Calculated properties

Compound  Symmetry  System  Functional  Remark  Result  experiment
orthorhombic ordered Cd₀.₈Zn₀.₂S  Imm2  (100) face, 6.1 Å thick layer  HSE06  -  electron affinity (EA) 3.65 eV  -
pyrochlore La₂Sn₂O₇  -  Pr dopant on a La site (Pr_La), on 1 of 8 sublattice sites  HISS  doubtful  calculated width of the largest electronic gap close to EF 4.833 eV  undoped La2Sn2O7 (pyrochlore, Fd-3m): band gap = 4.3 eV
tetragonal HoCuAs₂  P4/nmm  -  HSE06  -  net magnetic moment μ 0.99 μ_B/atom  -
monoclinic CsKO  C2/m  (001) face, 20.3 Å thick layer  PBEsol  -  ionization potential (IP) 1.99 eV  -